Formula & Symmetry & measured & Theory & Remark & ΔEf [eV per atom] \\
\hline
Ti2N2O & Cmc2_1 & - & PBEsol & - & -1.9 \\
MoC2 & P6_222 & - & PBE & - & 1.2 \\
ZrRuSi2 & Pmn2_1 & - & PET-OMat-S (machine-learned potential) & - & -0.7 \\
Sn2CoTaO6 & Fm-3m & - & PBEsol & - & -1.7 \\
Pd4GeSi3 & P2_1/m & - & PBEsol & - & -0.6 \\
rock-salt AgBr & Fm-3m & formation enthalpy = -100.4 kJ/mol (bromargyrite, 298 K) & r2SCAN & - & -0.5 \\
In2GaP2Sb & P3m1 & - & PBEsol & - & -0.1 \\
strontium pyrotantalate & Fd-3m & - & revPBE & doubtful: it includes the strain energy of another functional's geometry & -3.0 \\
Nb4CN3 & P3m1 & - & PET-MAD-S 1.6 (machine-learned potential) & - & -0.7 \\
technetium dioxide & I4_1/amd & TcO2 (P21/c): formation enthalpy = -103.4 kcal/mol (298 K) & MACE-MPA-0 (machine-learned potential) & - & -1.4 \\
HZO & I4_1/a & - & PBE & doubtful: it includes the strain energy of another functional's geometry & -3.5 \\
NaAgIn2S4 & C2/m & - & PET-MAD-S 1.6+D3(BJ) (machine-learned potential) & - & -0.9 \\
Pt3NiGe2Si2 & Pm & - & PET-OMat-S (machine-learned potential) & - & -0.5 \\
HfSi5C6 & P3m1 & - & PBEsol & - & -0.2 \\
Sn2PbSi5 & Cmm2 & - & PET-OMAD-S (machine-learned potential) & - & 0.2 \\
MnFeCoNi & Pmmm & - & PBEsol & doubtful: it includes the strain energy of another functional's geometry & 0.1 \\